First-principles data

Ga2O3 in the amorphous phase, O atom (bonded to 3 Ga; 3.50 Å from the defect) at an O vacancy (charge 0; the missing O was bonded to 3 Ga; nearest metals Ga at 1.6 Å, Ga at 1.6 Å, Ga at 1.9 Å, Ga at 3.4 Å and Ga at 3.5 Å) by DFT (r2SCAN) (remark: such values missed their lab check; a learned potential made the glass) → quadrupole coupling C_Q of ¹⁷O 5.34 MHz, field-gradient asymmetry η 0.44
InGaZnO4 (amorphous, low density, 5.24 g/cm³), O atom (bonded to 1 In, 1 Ga and 1 Zn; 2.68 Å from the defect) at interstitial H (charge -1; as a hydroxyl; nearest metals Zn at 2.4 Å, In at 2.7 Å, Zn at 2.8 Å, In at 2.9 Å and In at 2.9 Å) by HSE06 on r2SCAN geometries (remark: such values missed their lab check; a learned potential made the glass; it may ionize in a larger cell; metals trap two of the electrons, and in HSE06 such forms are almost never as stable as charge +1) → quadrupole coupling C_Q of ¹⁷O 5.03 MHz
gas-phase dissociative ionization e⁻ + TaCl2(NMe2) → TaCl(NMe2)⁺ + Cl + 2 e⁻ by PBE0-D3(BJ)//ωB97X-D3(BJ) (remark: not checked against measurements; a ground state's spin is unsure) → thermochemical threshold energy at 0 K 11.35 eV
wurtzite Al0.67Sc0.33N with Ca on 2.08% of the cation sites and Hf on 2.08% of the cation sites, stress-free, one quasi-random Al30Sc16HfCaN48 cell, lowest unconstrained path found for polarization reversal in 48 formula units by DFT (PBEsol) (remark: not checked against measurements; its saddle is one of uniform reversal) → switching barrier 40.3 meV per formula unit
Si substituting for Mo at the coincidence interface of tetragonal MoSi2(110) with Ru(0001), one antisite atom per 1.24 nm², matched at 7:19 surface cells, rotated by 4.2°, Ru strained by 1.6% and 1.3% by RPBE (remark: not checked against measurements; an idealized interface, with no sites tried inside the Ru; a lower structure may exist; a lower, rearranged form isn't counted) → segregation energy from a substitutional site in bulk MoSi2 (negative if bound) (most stable site) -3.61 eV
TS for the homogeneous vapor-phase exchange of ligands that converts Rh(CH2CHCH2)3 and SiH2I2 into Rh(CH2CHCH2)2I and SiH2ICH2CHCH2, singlet path by ωB97X-D3(BJ) → Rh-C distance (breaking bond) 2.30 Å, Rh-C Mayer bond order (breaking bond) 0.91, Si-I distance (breaking bond) 2.75 Å, Si-I Mayer bond order (breaking bond) 0.67, Rh-I distance (forming bond) 3.95 Å, Rh-I Mayer bond order (forming bond) 0.07
the gas-phase dissociative ionization e⁻ + SnBr2I → SnBrI⁺ + Br + 2 e⁻ by CCSD(T)//ωB97X-D3(BJ) (remark: not checked against measurements) → thermochemical threshold energy at 0 K 10.54 eV
aqueous half-reaction [Cu(C2H3O2)(H2O)5]⁺ + e⁻ ⇌ [Cu(C2H3O2)(H2O)] + 4 H2O, ligand, in any protonation state: acetate by LC-ωPBE-D3(BJ)/SMD//B3LYP-D4 with no outer waters and a literature proton hydration energy (remark: the same calculation in ωB97M-V/SMD missed its lab check; the method's mean absolute error on like measurements is 0.44 V) → standard reduction potential vs SHE 0.70 V